* InAlZnSc3 (I4/mmm): HSE06 formation energy per atom -0.5 eV/atom
* CsAuHgTe2 (Cmme): r²SCANh computed E_gap 1.5 eV
* LaSrPSe (R3m), (0001) plane strained biaxially by +0.8%: PET-MAD-S 1.6 (machine-learned potential) mean atomic volume 30 Å3/atom
* Sn3Ga3Sr2BaH3 (R3): MS0 hole effective mass mh* harmonically averaged over directions 0.048 m_e